LDA on r2SCAN+rVV10 geometries gives the 180° domain wall on (010) in polar orthorhombic (Pca21) HfO2 (with the tetragonal pattern kept and the polar layers in register, at -2% biaxial strain across the polar axis) (remark: not checked against measurements) a wall energy of 512.6 mJ/m² and a barrier for the whole wall to move one step (with oxygen staying in its cation tetrahedron) of 22.5 mJ/m².